Computed values

Ta3Co8Al (C2/m) by PET-OMat-S (machine-learned potential) -> lowest optical phonon at the zone centre (negative if imaginary) 76.00 cm⁻¹
alpha-GeTe, (0001)-plane biaxial strain: -2.4% by r2SCAN -> lowest optical phonon at the zone centre (negative if imaginary) 124.5 cm⁻¹
ordered Sn$_{0.5}$Ge$_{0.5}$O$_2$ (Cmmm, no. 65), +0.75% shear deformation between [100] and [001] by PBEsol -> lowest optical phonon at the zone centre (negative if imaginary) 114.4 cm⁻¹
MgP$_2$O$_6$ (P4$_2$/mnm, no. 136) by MACE-MPA-0 (machine-learned potential) -> lowest optical phonon at the zone centre (negative if imaginary) 156.8 cm⁻¹
Hg2Zn2S3Se (P3m1) by PBEsol -> lowest optical phonon at the zone centre (negative if imaginary) 15.69 cm⁻¹
cubic ZrO2 (Fm-3m) by SevenNet-0 (machine-learned potential) -> lowest optical phonon at the zone centre (negative if imaginary) 189.2 cm⁻¹
TiNbRu2 (P4/mmm) by r2SCAN -> lowest optical phonon at the zone centre (negative if imaginary) 142.7 cm⁻¹
RbLuF4 (R-3m) by PBEsol -> lowest optical phonon at the zone centre (negative if imaginary) 64.03 cm⁻¹, mean electronic relative permittivity 2.280, long-wavelength refractive index (mean over directions) 1.510, birefringence (extraordinary less ordinary index) 0.010
ordered InSb$_{0.25}$P$_{0.75}$ (P-43m, no. 215) by SevenNet-l3i5 (machine-learned potential) -> lowest optical phonon at the zone centre (negative if imaginary) 62.28 cm⁻¹
sodium chloride (NaCl) (P6$_3$/mmc, no. 194) by PBE -> lowest optical phonon at the zone centre (negative if imaginary) 83.08 cm⁻¹
lead selenide (PbSe), sheet by PET-MAD-S 1.6 (machine-learned potential) -> lowest optical phonon at the zone centre (negative if imaginary) 25.60 cm⁻¹
sphalerite-type CdTe, +3.6% strain along [001], no Poisson relaxation by PET-OMat-S+D3(BJ) (machine-learned potential) -> lowest optical phonon at the zone centre (negative if imaginary) 131.4 cm⁻¹
2H-Ag, (0001)-plane biaxial strain: -0.75% by PBE -> lowest optical phonon at the zone centre (negative if imaginary) 63.22 cm⁻¹
VSi$_4$C$_5$ (R3m, no. 160) by PET-OMat-S (machine-learned potential) -> lowest optical phonon at the zone centre (negative if imaginary) 111.1 cm⁻¹
LiAlS2 (P3m1) by PBE -> lowest optical phonon at the zone centre (negative if imaginary) 88.32 cm⁻¹
ordered Zn$_{0.5}$Hg$_{0.5}$I$_2$ (P-4m2, no. 115), -1.6% [100] uniaxial strain by PBE+D3(BJ) -> lowest optical phonon at the zone centre (negative if imaginary) 13.54 cm⁻¹, mean electronic relative permittivity 5.375
yttrium aluminum nitride (YAl$_5$N$_6$) (R32, no. 155) by PBE -> lowest optical phonon at the zone centre (negative if imaginary) -217.4 cm⁻¹, mean electronic relative permittivity 5.396, long-wavelength refractive index (mean over directions) 2.323, birefringence (extraordinary less ordinary index) 0.164
InBAl$_2$Sb$_4$ (Pmm2, no. 25) by PET-OMAD-S (machine-learned potential) -> lowest optical phonon at the zone centre (negative if imaginary) 35.59 cm⁻¹
Pb2AlTaO6 (P4/mmm), +1% biaxial strain in the (001) plane, other dimensions held by PBE -> lowest optical phonon at the zone centre (negative if imaginary) -55.71 cm⁻¹, mean electronic relative permittivity 6.603, long-wavelength refractive index (mean over directions) 2.570
palladium thallium selenide (Pd$_5$TlSe) (P4/mmm, no. 123) by PBEsol -> lowest optical phonon at the zone centre (negative if imaginary) 85.42 cm⁻¹
ordered Sn$_{0.5}$Ge$_{0.5}$ (P6$_3$mc, no. 186) by PBE -> lowest optical phonon at the zone centre (negative if imaginary) 38.18 cm⁻¹
HfZr3O8 (P2) by PBE -> lowest optical phonon at the zone centre (negative if imaginary) 117.7 cm⁻¹, mean electronic relative permittivity 4.974, long-wavelength refractive index (mean over directions) 2.230
barium beryllium oxide (BaBe$_3$O$_4$) (P-62c, no. 190) by revPBE -> lowest optical phonon at the zone centre (negative if imaginary) 84.13 cm⁻¹
ordered PbS$_{0.25}$Se$_{0.375}$Te$_{0.375}$ (Pmm2, no. 25) by LDA -> lowest optical phonon at the zone centre (negative if imaginary) -54.01 cm⁻¹